Computed values

formula  symmetry  system  functional  remark  result
SnGe2Si3N8  Cc  -  DFT-r2SCAN  without LO-TO splitting  highest zone-center phonon frequency 1026 cm⁻¹
C10H12O8  P-1  at 3 GPa  BLYP+D3  -  mean electron effective mass 4.18 electron masses